Calculated properties

Cobalt at the lanthanum position (Co_La) in hexagonal lanthana in P-3m1, No. 164 (charge +1, spin 5/2, about C3v symmetry, nucleus: La with 7 O at 2.34 to 2.82 Å, 5.34 Å from the atom with the most spin) was studied in HSE06 (remark: hardly checked against measurements for such a metal; the isotropic part lacks core polarization), where its isotropic ¹³⁹La hyperfine coupling a equals -0.51 MHz and its axial ¹³⁹La hyperfine coupling b (A∥ = a + 2b) equals 0.13 MHz.